r2SCAN predicts that C1 Ta1 V1 (P3m1) has a shear modulus μ of 125 GPa and a modulus of elasticity of 322 GPa.
r2SCAN predicts that Tm3Mn3Ga2Si (P-62m) has a shear modulus μ of 60 GPa and a modulus of elasticity of 145 GPa.
r2SCAN gives Rb2SrCl4 (Pbam) a shear modulus μ of 8 GPa and a modulus of elasticity of 21 GPa.
r2SCAN gives dicobalt nitride (Pnnm) a shear modulus μ of 98 GPa and a modulus of elasticity of 253 GPa.